Calculated properties

Ruddlesden-Popper Sr₂TiO₄ (space group I4/mmm, No. 139), Ti antisite on the Sr site; DD-RSH-CAM (remark: further charges may be stable); double donor level (2+/+) below Ec: 0.74 eV
Ba₂OTe (space group P4/nmm, No. 129), H interstitial; r²SCAN+rVV10 with HSE06 band edges; transition level (+/-) below Ec: 0.48 eV
high-pressure clinoenstatite (MgSiO₃), substitutional Ce on the Mg site, site 4e at 0 0.73 0.25; r²SCAN with HSE06 band edges; transition level (+/-) below Ec: 0.59 eV; transition level (-/3-) below Ec: 0.26 eV
orthorhombic BaTiO₃, substitutional Ta on the Ti site; r²SCAN with HSE06 band edges (remark: further charges may be stable; By its imaginary polar vibration the perfect crystal would distort at 0 K, and these numbers are for the undistorted form); donor level (+/0) below Ec: 0.04 eV
ZnInGaO4 (space group R3m), W on Zn's site; r²SCAN with HSE06 band edges (remark: further charges may be stable); transition level (4+/3+) below Ec: 0.77 eV
Li8Nb2O9 (space group P-1), F on O's site, site 2i at 0.02 0.36 0.86; r²SCAN with HSE06 band edges (remark: further charges may be stable); donor level (+/0) below Ec: 0.81 eV
alpha-Zn2V2O7 (space group C2/c), Mo on V's site; DD-RSH-CAM (remark: further charges may be stable); donor level (+/0) below Ec: 2.08 eV
SrV2O6 (space group C2/m), Mo on V's site; r²SCAN with HSE06 band edges (remark: The perfect crystal gains by a distortion that a defect or a carrier set off in another calculation, so it is probably unstable at 0 K, and these numbers are for the undistorted form); donor level (+/0) below Ec: 0.77 eV